Relaxed structures from a DFT study of Pt(MeCp)Me3 adsorbed on bare Mo(110)

They can include metastable forms and reference structures, such as a clean host or a free molecule. Learned potentials proposed many of the starting structures, and made any amorphous part.

A slab (C9H16Mo64Pt), relaxed in r2SCAN+rVV10 with the first 32 atoms held:
90
Lattice="10.8912 0 0 -3.6304 10.2683 0 0 0 28" pbc="T T F"
Mo 0.908 1.284 5
Mo 3.63 1.284 5
Mo 6.353 1.284 5
Mo 9.076 1.284 5
Mo 0 3.851 5
Mo 2.723 3.851 5
Mo 5.446 3.851 5
Mo 8.168 3.851 5
Mo -0.908 6.418 5
Mo 1.815 6.418 5
Mo 4.538 6.418 5
Mo 7.261 6.418 5
Mo -1.815 8.985 5
Mo 0.908 8.985 5
Mo 3.63 8.985 5
Mo 6.353 8.985 5
Mo 0 0 7.223
Mo 2.723 0 7.223
Mo 5.446 0 7.223
Mo 8.168 0 7.223
Mo -0.908 2.567 7.223
Mo 1.815 2.567 7.223
Mo 4.538 2.567 7.223
Mo 7.261 2.567 7.223
Mo -1.815 5.134 7.223
Mo 0.908 5.134 7.223
Mo 3.63 5.134 7.223
Mo 6.353 5.134 7.223
Mo -2.723 7.701 7.223
Mo 0 7.701 7.223
Mo 2.723 7.701 7.223
Mo 5.446 7.701 7.223
Mo 0.916 1.276 9.447
Mo 6.368 1.299 9.446
Mo 9.08 1.298 9.439
Mo -0.015 3.826 9.428
Mo 7.259 6.416 9.443
Mo 3.627 9.005 9.419
Mo 3.644 1.27 9.46
Mo 2.712 3.858 9.453
Mo 5.422 3.867 9.452
Mo 8.157 3.858 9.456
Mo -0.9 6.408 9.459
Mo 1.807 6.411 9.484
Mo 4.514 6.433 9.473
Mo -1.796 8.969 9.453
Mo 0.92 8.972 9.471
Mo 6.347 8.991 9.453
Mo 9.981 2.544 11.545
Mo 4.503 2.568 11.549
Mo 1.797 2.557 11.573
Mo 7.248 2.601 11.586
Mo 0.867 5.06 11.598
Mo 9.061 5.118 11.563
Mo 6.325 5.153 11.563
Mo 5.5 7.689 11.59
Mo 8.161 7.687 11.566
Mo -0.907 10.244 11.567
Mo -3.604 10.263 11.575
Mo 8.181 0.016 11.652
Mo 5.447 0.051 11.694
Mo 3.608 5.166 11.734
Mo 0.005 7.684 11.713
Mo 2.759 7.785 11.657
H 4.44 5.086 13.544
C 4.32 8.59 13.483
H -0.421 8.312 13.591
Pt 1.722 6.325 13.749
H 5.101 7.878 13.817
C 4.567 10.013 13.801
C 6.912 0.385 13.896
C 2.891 8.29 13.901
C 2.248 9.643 13.85
H 7.339 2.53 14.029
C 3.499 5.231 14.193
C -0.021 7.427 14.2
H 9.074 0.099 14.331
H 1.156 3.728 14.403
H -0.355 4.657 14.4
H -0.877 6.801 14.445
H 1.306 9.825 14.359
C 6.732 1.74 14.509
H 5.69 2.06 14.498
H 3.263 4.247 14.594
C 0.713 4.701 14.629
H 2.87 7.855 14.922
H 3.958 5.833 14.987
H 0.282 7.972 15.103
H 7.078 1.715 15.55
H 0.831 4.895 15.701

A slab (C9H16Mo64Pt), relaxed in rev-vdW-DF2 with the first 32 atoms held:
90
Lattice="10.9054 0 0 -3.6351 10.2817 0 0 0 28.0364" pbc="T T F"
Mo 0.909 1.286 5.007
Mo 3.635 1.286 5.007
Mo 6.361 1.286 5.007
Mo 9.088 1.286 5.007
Mo 0 3.856 5.007
Mo 2.727 3.856 5.007
Mo 5.453 3.856 5.007
Mo 8.179 3.856 5.007
Mo -0.909 6.426 5.007
Mo 1.817 6.426 5.007
Mo 4.544 6.426 5.007
Mo 7.27 6.426 5.007
Mo -1.817 8.997 5.007
Mo 0.909 8.997 5.007
Mo 3.635 8.997 5.007
Mo 6.361 8.997 5.007
Mo 0 0 7.232
Mo 2.727 0 7.232
Mo 5.453 0 7.232
Mo 8.179 0 7.232
Mo -0.909 2.57 7.232
Mo 1.817 2.57 7.232
Mo 4.544 2.57 7.232
Mo 7.27 2.57 7.232
Mo -1.817 5.141 7.232
Mo 0.909 5.141 7.232
Mo 3.635 5.141 7.232
Mo 6.361 5.141 7.232
Mo -2.727 7.711 7.232
Mo 0 7.711 7.232
Mo 2.727 7.711 7.232
Mo 5.453 7.711 7.232
Mo -0.017 3.829 9.437
Mo 3.633 9.016 9.428
Mo 0.917 1.278 9.458
Mo 3.65 1.27 9.471
Mo 6.375 1.298 9.456
Mo 9.092 1.298 9.451
Mo 2.716 3.863 9.464
Mo 5.428 3.872 9.463
Mo 8.168 3.862 9.467
Mo -0.9 6.417 9.47
Mo 1.809 6.419 9.494
Mo 4.519 6.44 9.485
Mo 7.269 6.425 9.454
Mo -1.797 8.979 9.464
Mo 0.922 8.982 9.483
Mo 6.354 9.002 9.465
Mo 9.992 2.547 11.567
Mo 1.797 2.559 11.586
Mo 4.511 2.569 11.565
Mo 7.26 2.607 11.595
Mo 0.865 5.064 11.605
Mo 9.072 5.122 11.578
Mo 6.337 5.16 11.579
Mo 5.508 7.696 11.605
Mo 8.173 7.695 11.579
Mo -3.606 10.278 11.585
Mo -0.905 10.261 11.583
Mo 5.453 0.05 11.71
Mo 8.185 0.018 11.661
Mo 3.61 5.17 11.746
Mo 0.007 7.693 11.727
Mo 2.764 7.793 11.668
C 4.328 8.602 13.497
H 4.446 5.093 13.557
H -0.439 8.321 13.597
Pt 1.71 6.32 13.77
H 5.113 7.88 13.834
C 4.578 10.026 13.823
C 6.928 0.387 13.936
C 2.895 8.305 13.911
C 2.253 9.662 13.881
H 7.351 2.542 14.059
C 3.493 5.216 14.21
C -0.039 7.43 14.216
H 9.106 0.099 14.342
H 1.306 9.84 14.398
H 1.14 3.723 14.454
H -0.373 4.674 14.476
H -0.903 6.8 14.459
C 6.751 1.744 14.555
H 5.7 2.062 14.56
H 3.259 4.215 14.593
C 0.705 4.705 14.695
H 2.872 7.852 14.935
H 3.947 5.809 15.024
H 0.26 7.983 15.126
H 7.116 1.719 15.599
H 0.844 4.899 15.772

A slab (C9H16Mo64Pt), relaxed in vdW-DF2 with the first 32 atoms held:
90
Lattice="11.1831 0 0 -3.7277 10.5435 0 0 0 28.7504" pbc="T T F"
Mo 0.932 1.318 5.134
Mo 3.727 1.318 5.134
Mo 6.523 1.318 5.134
Mo 9.319 1.318 5.134
Mo 0 3.954 5.134
Mo 2.796 3.954 5.134
Mo 5.592 3.954 5.134
Mo 8.387 3.954 5.134
Mo -0.932 6.59 5.134
Mo 1.864 6.59 5.134
Mo 4.66 6.59 5.134
Mo 7.456 6.59 5.134
Mo -1.864 9.226 5.134
Mo 0.932 9.226 5.134
Mo 3.727 9.226 5.134
Mo 6.523 9.226 5.134
Mo 0 0 7.417
Mo 2.796 0 7.417
Mo 5.592 0 7.417
Mo 8.387 0 7.417
Mo -0.932 2.636 7.417
Mo 1.864 2.636 7.417
Mo 4.66 2.636 7.417
Mo 7.456 2.636 7.417
Mo -1.864 5.272 7.417
Mo 0.932 5.272 7.417
Mo 3.727 5.272 7.417
Mo 6.523 5.272 7.417
Mo -2.796 7.907 7.417
Mo 0 7.907 7.417
Mo 2.796 7.907 7.417
Mo 5.592 7.907 7.417
Mo 0.95 1.308 9.696
Mo 3.762 1.294 9.724
Mo 6.545 1.312 9.726
Mo 9.334 1.332 9.688
Mo -0.016 3.926 9.673
Mo 2.785 3.966 9.709
Mo 5.562 3.976 9.702
Mo 8.373 3.964 9.706
Mo -0.922 6.581 9.717
Mo 1.861 6.569 9.727
Mo 4.635 6.601 9.72
Mo 7.438 6.599 9.712
Mo -1.842 9.209 9.705
Mo 0.943 9.205 9.711
Mo 3.716 9.248 9.708
Mo 6.501 9.234 9.716
Mo -0.922 2.63 11.85
Mo 4.628 2.64 11.848
Mo 0.058 0.009 11.879
Mo 1.847 2.61 11.866
Mo 7.441 2.683 11.86
Mo 0.876 5.173 11.915
Mo 9.305 5.246 11.863
Mo 6.502 5.309 11.865
Mo 8.372 7.905 11.872
Mo 2.809 8.004 11.944
Mo 5.626 7.961 11.919
Mo -0.907 10.512 11.884
Mo 8.466 0.042 11.987
Mo 3.702 5.323 12.032
Mo 0.002 7.87 11.998
Mo 5.587 0.016 12.066
H 4.483 5.076 13.925
H -0.476 8.24 14.014
Pt 1.667 6.175 14.154
C 2.872 9.277 14.159
C 4.346 9.357 14.151
H 4.975 8.515 14.432
C 6.097 0.071 14.454
C 8.421 0.186 14.45
C 3.587 5.208 14.605
C -0.09 7.387 14.639
H 2.367 8.41 14.562
H 9.403 0.533 14.734
C 7.22 0.934 14.652
H 7.91 2.992 14.818
H 5.113 0.273 14.858
H -0.953 6.766 14.873
H 3.413 4.225 15.039
H 6.172 2.776 15.094
C 7.154 2.321 15.238
H 3.994 5.878 15.371
H 0.23 7.905 15.55
H 1.325 4.122 15.901
C 1.118 5.184 16.014
H 0.064 5.34 16.235
H 7.342 2.266 16.317
H 1.733 5.601 16.815
